Calculated properties

| Crystal | Space group | Case | Theory | Remark | Result | measured |
|---|---|---|---|---|---|---|
| rhombohedral CuCo₃ | #166 | - | AM05 | - | D(E) averaged from about 0.2 eV below to about 0.2 eV above EF 1.008 states/eV per atom; average Fermi velocity 3.008 10⁵ m/s; spin polarization near EF -69.06 %; highest spin magnetic moment among all atomic sites 1.745 μ_B | - |
| tetragonal Co₂AgPd₂Si₅ | #99 | - | GGA-PBEsol | - | average volume per atom 13.0 Å^3/atom | - |
| SnSiC2 | P63mc | +1.5% shear strain between [1-100] and [0001] | GGA-PBE | doubtful | electron band mass 0.32 m0 | - |
| hexagonal indium phosphide | #186 | in the InAs lattice | r²SCAN | - | mean nearest-neighbour distance 2.640 Å; ⟨d⟩ from the P site to its 4 NNs 2.643 Å | - |
| Au2Ag | P63/mmc | - | LDA | - | D(E) averaged from about 0.2 eV below to about 0.2 eV above EF 0.251 states/eV per atom | - |
| alpha-quartz SiO2 | P3221 | - | GGA-PBEsol | - | static εr 4.6 | static permittivity = 4.5 (quartz, approximate) |
| double perovskite barium iron molybdate | - | at 4 GPa | GGA-PBE | - | magnetic moment per atom 0.40 Bohr magnetons per atom | Ba2FeMoO6 (double perovskite, Fm-3m) at ambient pressure: saturation moment per atom = 0.3 μB (polycrystal, high-field value, low temperature, SQUID magnetometry) |
| ZrPtS2Te2 | - | sheet | r²SCAN | - | D(E) averaged from about 0.2 eV below to about 0.2 eV above EF 0.242 states/eV per atom | - |